Calculated properties

Crystal  System  Functional  Remark  Ionization potential [eV]
TiPt2S2Se4  sheet, +2% uniaxial strain along a shortest lattice vector, other dimensions held  DFT-PBEsol  doubtful  5.6
Bi2 In1 Sb1 Se6  two-dimensional structure  DFT (r2SCAN)  doubtful  5.7
S1 Se1 Sn1  two-dimensional structure, +2.4% in-plane biaxial strain  rev-vdW-DF2  doubtful  6.4
Bi4 Ge1 Se8 Sn1  two-dimensional structure  hybrid DFT (HSE06)  -  5.7
SnS2  sheet, +1.6% uniaxial strain along a shortest lattice vector, other dimensions held  DFT-PBE  -  6.9
Cd2PCl  sheet  PBE+D3  doubtful  4.5
Mo1 S1 Se1  two-dimensional structure, +1% in-plane biaxial strain  DFT (r2SCAN)  -  5.8
NiI2 (nickel diiodide)  two-dimensional structure  PW91+U  -  6.0